{"formula": "O vacancy with added 2 H near the interface of SiO2 on the polar faces of 4H-SiC", "case": "2.6 Å deep in amorphous SiO2 measured from interface 1, SiO2 on the (0001) Si face of 4H-SiC", "xc": "hybrid DFT (HSE06)", "remark": "one site in one model; not checked against measurements", "total detachment energy of 2 H to free atoms at unchanged charge state 0 [eV]": 4.95, "binding energy (positive if bound) relative to 2 free H atoms (Fermi level at mid-gap of 4H-SiC) [eV]": 4.95, "binding energy (positive if bound) relative to 2 free H atoms (Fermi level at the CBM of 4H-SiC) [eV]": 4.95}
{"formula": "wurtzite CdS (P63mc) with Al on 2.78% of the Cd sites (5.5×10²⁰ cm⁻³)", "case": "periodic array of neutral dopants, at the undoped r2SCAN+rVV10 lattice", "xc": "DFT (r2SCAN)", "remark": "not checked against measurements", "mean stress-free linear lattice strain [%]": -0.070, "Δc/c upon cell relaxation [%]": 0.074, "stress-free strain perpendicular to c [%]": -0.142, "linear lattice strain per unit dopant concentration [Å^3]": -1.27, "calculated E_g(strained) − E_g(unstrained) for the dopant-induced lattice strain alone [eV]": 0.001}